Simulation summary

thermal (plasma-free) ALD of Rh on Rh(111), RhH(PF3)4 + N2O chemistry, doses: 10 Pa for 2 s then 100 Pa for 10 s, with 5 s purges
functional: a mean-field microkinetic model on rev-vdW-DF2 (worse than guessing on published processes)
remark: this model missed its lab check; unlimited, CVD-like growth from an endless supply of gas; not yet steady
net Rh loading per cycle at T = 100 °C: 1.1 atoms/nm²